Simulation summary

When the removal of one surface atom as SiCl2(g) on Cl-exchanged Si(110):H (one H per top Si atom) with 7.2 H per nm² converted to Cl (simulation cell with a 1.25 nm² cross-section parallel to the surface) is calculated with rev-vdW-DF2//r2SCAN+rVV10 (remark: not checked against measurements; an upper bound), the removal energy of the most easily removed site found, with surface species providing any ligands is 3.47 eV.
We ran rev-vdW-DF2//r2SCAN+rVV10 on the removal of one surface atom as AlI3(g) on initially bare Al(111), after adsorbing 10.9 I per nm² (0.83 nm² cell) (remark: not checked against measurements; a rebuilt layer, which a real surface needn't reach; an upper bound) and found that its removal energy of the most easily removed site found, with surface species providing any ligands is 0.62 eV.